We ran r2SCAN meta-GGA on a (01-12)-oriented LaAlH₆ surface (space group R-3m) (outermost layer H, subsurface 2 H) and found that its Δz of surface H (positive away from the slab center) is -0.06 Å.
When a (11-1)-oriented AgNi(CO₃)₂ surface (space group C2/c) (outermost layer O, subsurface O and Ag, from the bulk band edges) is calculated with r2SCAN+U, the CBM depth below vacuum is 6.36 eV.
When a (001)-oriented ordered Mg₀.₅Cd₀.₂₅Zn₀.₂₅Se surface (space group I-42m) (outermost layer half a layer of Mg, subsurface 2 Se) is calculated with r2SCAN+rVV10, the Δz of surface Mg (positive away from the slab center) is -2.27 Å.
When the (010) surface of Hg2ZnS3 (space group Cmc21) (ending in S over Hg2ZnS2, from the bulk band edges) is calculated with r2SCAN meta-GGA, the valence band maximum below the vacuum level is 5.97 eV.